First-principles data

PBE predicts that the (001) surface of bcc Fe (Im-3m) (14.2 Å film) has a surface energy of 2.58 J/m². Experiment gives Fe (Im-3m) a mean surface energy of 1.95 J/m² (in ultra high vacuum or helium).
PBE gives the (112̄0) ordered Hf₀.₅Ti₀.₅H₂ surface (R3̄m, #166) (6.6 Å film) a surface energy of 1.60 J/m².
PET-OMat-S (machine-learned potential) predicts that the (112̄0) B₂NP surface (R3m, #160) (8.6 Å film) has a surface energy of 0.38 J/m².
LDA predicts that the (001) surface of galena (PbS) (Fm-3m) (12.0 Å film) (remark: doubtful: it includes the strain energy of another functional's geometry) has a surface energy of 0.28 J/m².
PET-OMat-S (machine-learned potential) predicts that the (100) Ni₅Pd₂ surface (C2/m, #12) (4.0 Å film) has a surface energy of 2.04 J/m².
LDA gives the (100) MoTiSi₂ surface (Imm2, #44) (4.6 Å film) (remark: doubtful: it includes the strain energy of another functional's geometry) a surface energy of 2.41 J/m².
MEAM (force field) predicts that the (100) surface of D022 TiAl3 (I4/mmm) (9.6 Å film) has a surface energy of 1.50 J/m².
PBEsol gives the (100) NiHfGe₂ surface (Pmn2₁, #31) (5.8 Å film) a surface energy of 1.45 J/m².
PET-MAD-S 1.6 (machine-learned potential) gives the (112̄0) WC-type niobium(III) nitride surface (5.9 Å film) a surface energy of 3.24 J/m².
PET-OMAD-S (machine-learned potential) gives the (100) Mo₂Nb surface (Fmmm, #69) (6.3 Å film) a surface energy of 3.30 J/m².
PET-MAD-S 1.6 (machine-learned potential) gives the (001) surface of AuSb2 (Pa-3) (10.2 Å film) a surface energy of 0.39 J/m².
SevenNet-l3i5 (machine-learned potential) predicts that the (100) C38-type manganese aluminum germanide surface (7.7 Å film) has a surface energy of 1.26 J/m².
PET-MAD-S 1.6 (machine-learned potential) gives the (100) NbTaN surface (P4/nmm, #129) (4.7 Å film) a surface energy of 2.91 J/m².
PBE gives the (112̄0) AlB2-type scandium diboride surface (10.9 Å film) (remark: doubtful: it includes the strain energy of another functional's geometry) a surface energy of 2.99 J/m².
r2SCAN gives the (112̄0) ScInO₃ surface (R3c, #161) (8.2 Å film) a surface energy of 1.55 J/m².
PBEsol gives the (110) facet of titanium(IV) oxide(B) (C2/m, #12) (7.1 Å film) a surface energy of 0.65 J/m². Measurements on TiO2 (rutile, P42/mnm) find a mean surface energy of 2.2 J/m² (surface enthalpy).